Calculations on Al2CoNi (space group Fm-3m, no. 225) with HSE06 yield a lowest q = 0 optical phonon frequency ν_opt (minus sign if imaginary) of 214.6 cm⁻¹.

Calculations on IrCu11 (space group P-62m) (+3% biaxial strain in the (11-20) plane, other dimensions held) with r²SCAN yield a mean nearest-neighbour distance of 2.564 Å, a distance from iridium to the closest atom in its first coordination shell of 2.577 Å and a first-shell Ir bond distance (max.) of 2.647 Å.